Calculated properties

Within r2SCAN+U, the triclinic Ba6VMo5O24 (001) surface (P-1) (on: anion) is found to have an adsorption energy of atomic hydrogen on a surface anion of -2.68 eV.
the monoclinic NbReO6 (001) surface (P2_1) was studied in r2SCAN+rVV10, where its ionization potential (semilocal DFT) equals 9.00 eV and its depth of the conduction band minimum below the vacuum level in semilocal DFT equals 6.79 eV.
Ba2NiNbO6 (P63/mmc) was studied in r2SCAN+U, where its maximum magnetic moment on an individual atom equals 1.72 μB, its magnetic polarization J equals 0.00 T and its energy gain of the FM state over the most stable alternative spin configuration equals -2 meV per magnetic atom.
cubic Y2OsRh (Fm-3m) was studied in r2SCAN meta-GGA, where its mass density equals 9.89 g cm⁻³, its energy above the lowest-energy combination of other phases equals 134 meV/atom, its E_coh equals 5.92 eV per atom and its density of states at the Fermi level equals 0.51 per eV per atom.
Within r2SCAN meta-GGA, defect chalcopyrite MgGa2Se4 is found to have a volume per atom of 25.6 Å^3/atom.
Within r2SCAN meta-GGA, rhombohedral Co2Ni2Ga3 (R3) is found to have a formation enthalpy of -0.26 eV per atom.
Within HSE06 hybrid DFT, Ac2FeAlO6 (Fm-3m) is found to have a net magnetic moment μ of 0.00 Bohr magnetons per atom.
orthorhombic MgNiSiO4 (Imma) was studied in HSE06 hybrid DFT, where its volume per atom equals 9.3 Å^3/atom.